First-principles data

We ran DFT (r2SCAN) on orthorhombic Ti$_2$La$_2$O$_7$ (Cmc2$_1$) and found that its calculated bandgap energy is 3.28 eV. Experimentally, Ti2La2O7 (monoclinic perovskite, P21) has a band gap of 3.8 eV.

We ran hybrid DFT (HSE06) on Cd$_2$P$_6$O$_{17}$ (P2$_1$/c) and found that its calculated bandgap energy is 6.45 eV.

We ran hybrid DFT (HSE06) on BaZrWO6 (P-31c) and found that its calculated bandgap energy is 4.91 eV.

When Mo$_6$FeSe$_8$ (P1) is calculated with hybrid DFT (HSE06), the calculated bandgap energy is 0.40 eV.

When KPrTe2 (R-3m) is calculated with hybrid DFT (HSE06) (remark: 4f levels left out), the calculated bandgap energy is 1.87 eV.

We ran DFT (r2SCAN) on Ir$_3$VTi$_2$ (Pmmm) and found that its calculated bandgap energy is 0.00 eV.

We ran hybrid DFT (HSE06) on ordered K$_{0.5}$Na$_{0.5}$O$_3$ (P-1) and found that its calculated bandgap energy is 1.38 eV.

When RbSrVS4 (P21/m) is calculated with hybrid DFT (HSE06), the calculated bandgap energy is 2.42 eV.

When Fe$_5$K$_3$F$_{15}$ (Pbam) is calculated with r2SCAN+U, the calculated bandgap energy is 0.00 eV.

We ran DFT (r2SCAN) on In$_6$AgSr$_2$ (P-3m1) and found that its calculated bandgap energy is 0.00 eV.

We ran hybrid DFT (HSE06) on ZrCs$_2$O$_3$ (Cmcm) and found that its calculated bandgap energy is 5.40 eV.

We ran hybrid DFT (HSE06) on Bi$_2$TmTl$_3$Te$_6$ (C2/m) (remark: 4f levels left out) and found that its calculated bandgap energy is 1.03 eV.